Computed values

Formula & Space group & Case & Theory & Result & expt. \\
\hline
Fe11CuAl22 & No. 123 & double counting: fixed, bands: r2scan, kelvin: 600 & r²SCAN+DMFT at 600 K with a fixed double counting, paramagnetic & calculated paramagnetic-phase band gap from dynamical mean-field theory 0.0 eV; DFT+DMFT mass enhancement factor 1.16 & - \\
MnB & Cmcm & j: 0.6, double counting: fixed, bands: r2scan, kelvin: 600 & r²SCAN+DMFT at 600 K with J = 0.6 eV and a fixed double counting, paramagnetic & calculated paramagnetic-phase band gap from dynamical mean-field theory 0.0 eV; max. long-lived local moment m_z (DMFT, PM phase) 0.76 μB; maximum instantaneous local moment along a single axis (DMFT) 1.97 μB & MnB (Pnma): band gap = 0 eV (a metal, no gap) \\
AcCoNi2 & No. 166 & double counting: fixed, bands: r2scan, kelvin: 600 & r²SCAN+DMFT at 600 K with a fixed double counting, paramagnetic & calculated paramagnetic-phase band gap from dynamical mean-field theory 0.0 eV; max. long-lived local moment m_z (DMFT, PM phase) 0.46 μB; maximum instantaneous local moment along a single axis (DMFT) 1.47 μB & - \\
ScNi3H & No. 194 & - & r²SCAN+DMFT at 600 K with a fixed double counting, paramagnetic & calculated paramagnetic-phase band gap from dynamical mean-field theory 0.0 eV; DFT+DMFT mass enhancement factor 1.20; DMFT Sommerfeld coefficient per mole of formula units 5.4 mJ/(mol K²); maximum instantaneous local moment along a single axis (DMFT) 0.97 μB; max. long-lived local moment m_z (DMFT, PM phase) 0.04 μB & - \\
Hf2Nb2Mn6GaAl & R3m & - & r²SCAN+DMFT at 600 K with a fixed double counting, paramagnetic & calculated paramagnetic-phase band gap from dynamical mean-field theory 0.0 eV; maximum instantaneous local moment along a single axis (DMFT) 2.28 μB; max. long-lived local moment m_z (DMFT, PM phase) 1.04 μB & - \\
MnTi2O4 & No. 76 & u: 6.5, double counting: following, bands: pbesol, kelvin: 600 & PBEsol+DMFT at 600 K with U = 6.5 eV, paramagnetic & calculated paramagnetic-phase band gap from dynamical mean-field theory 0.3 eV; max. long-lived local moment m_z (DMFT, PM phase) 4.82 μB; maximum instantaneous local moment along a single axis (DMFT) 4.84 μB & - \\
Nb5Se8 & No. 12 & - & PBEsol+DMFT at 600 K with a fixed double counting, paramagnetic & calculated paramagnetic-phase band gap from dynamical mean-field theory 0.0 eV; DFT+DMFT mass enhancement factor 1.30; DMFT Sommerfeld coefficient per mole of formula units 11.6 mJ/(mol K²); maximum instantaneous local moment along a single axis (DMFT) 1.83 μB; max. long-lived local moment m_z (DMFT, PM phase) 0.59 μB & - \\
Zn2CrN3 & No. 36 & double counting: fixed, bands: pbesol, kelvin: 600 & PBEsol+DMFT at 600 K with a fixed double counting, paramagnetic & calculated paramagnetic-phase band gap from dynamical mean-field theory 0.0 eV; DFT+DMFT mass enhancement factor 2.20; DMFT Sommerfeld coefficient per mole of formula units 28.4 mJ/(mol K²); max. long-lived local moment m_z (DMFT, PM phase) 0.90 μB; maximum instantaneous local moment along a single axis (DMFT) 1.91 μB & - \\
CoZn & No. 187 & - & PBEsol+DMFT at 600 K with a fixed double counting, paramagnetic & calculated paramagnetic-phase band gap from dynamical mean-field theory 0.0 eV; DFT+DMFT mass enhancement factor 2.16; DMFT Sommerfeld coefficient per mole of formula units 20.5 mJ/(mol K²); maximum instantaneous local moment along a single axis (DMFT) 1.52 μB; max. long-lived local moment m_z (DMFT, PM phase) 0.68 μB & - \\
V3CrFe2 & No. 123 & double counting: fixed, bands: pbesol, kelvin: 600 & PBEsol+DMFT at 600 K with a fixed double counting, paramagnetic & calculated paramagnetic-phase band gap from dynamical mean-field theory 0.0 eV; DFT+DMFT mass enhancement factor 1.77; DMFT Sommerfeld coefficient per mole of formula units 34.1 mJ/(mol K²); max. long-lived local moment m_z (DMFT, PM phase) 0.67 μB; maximum instantaneous local moment along a single axis (DMFT) 1.96 μB & - \\
MoFeSi & No. 63 & double counting: fixed, bands: r2scan, kelvin: 600 & r²SCAN+DMFT at 600 K with a fixed double counting, paramagnetic & calculated paramagnetic-phase band gap from dynamical mean-field theory 0.0 eV; max. long-lived local moment m_z (DMFT, PM phase) 0.70 μB & - \\
Ni4Pd3Cu & No. 123 & double counting: fixed, bands: pbesol, kelvin: 600 & PBEsol+DMFT at 600 K with a fixed double counting, paramagnetic & calculated paramagnetic-phase band gap from dynamical mean-field theory 0.0 eV; DFT+DMFT mass enhancement factor 2.20; DMFT Sommerfeld coefficient per mole of formula units 120.1 mJ/(mol K²); max. long-lived local moment m_z (DMFT, PM phase) 0.46 μB; maximum instantaneous local moment along a single axis (DMFT) 1.06 μB & - \\
MoNi & P4/nmm & double counting: fixed, bands: r2scan, kelvin: 600 & r²SCAN+DMFT at 600 K with a fixed double counting, paramagnetic & calculated paramagnetic-phase band gap from dynamical mean-field theory 0.0 eV; DFT+DMFT mass enhancement factor 1.26; DMFT Sommerfeld coefficient per mole of formula units 4.9 mJ/(mol K²); max. long-lived local moment m_z (DMFT, PM phase) 0.08 μB; maximum instantaneous local moment along a single axis (DMFT) 1.74 μB & - \\
ordered Zr2Mn3In0.5Ga0.5 & No. 164 & double counting: fixed, bands: r2scan, kelvin: 600 & r²SCAN+DMFT at 600 K with a fixed double counting, paramagnetic & calculated paramagnetic-phase band gap from dynamical mean-field theory 0.0 eV; long-time local moment from DMFT 2.07 μB; DMFT instantaneous local magnetic moment 2.83 μB & - \\
Co5NiPt2 & P4/mmm & double counting: fixed, bands: r2scan, kelvin: 600 & r²SCAN+DMFT at 600 K with a fixed double counting, paramagnetic & calculated paramagnetic-phase band gap from dynamical mean-field theory 0.0 eV; max. long-lived local moment m_z (DMFT, PM phase) 0.80 μB; maximum instantaneous local moment along a single axis (DMFT) 1.62 μB & - \\
CuNiS4 & No. 14 & double counting: fixed, bands: r2scan, kelvin: 600 & r²SCAN+DMFT at 600 K with a fixed double counting, paramagnetic & calculated paramagnetic-phase band gap from dynamical mean-field theory 0.0 eV; max. long-lived local moment m_z (DMFT, PM phase) 0.45 μB; maximum instantaneous local moment along a single axis (DMFT) 1.13 μB & - \\